Simulation summary

Task: estimate the r2SCAN+rVV10 result for a slab model of the tetragonal HfO2 (112) surface (P42/nmc, free-standing, 8 cation layers) (top and bottom surfaces each with 1 × (3 O removed, 2 N put in their place) per 36 Å² in-plane cell, indices in the 3.6 × 3.6 × 5.2 Å basis) (remark: not checked against measurements; the film left that phase as it relaxed, and what it became depends on the search).
Answer: effective coordination number in cation layer 1, counted from the surface with the higher vacuum level 4.8, effective coordination number in cation layer 2, counted from the surface with the higher vacuum level 6.0, effective coordination number in cation layer 3, counted from the surface with the higher vacuum level 6.3, effective coordination number in cation layer 4, counted from the surface with the higher vacuum level 6.0, effective coordination number in cation layer 5, counted from the surface with the higher vacuum level 6.0 and effective coordination number in cation layer 6, counted from the surface with the higher vacuum level 6.3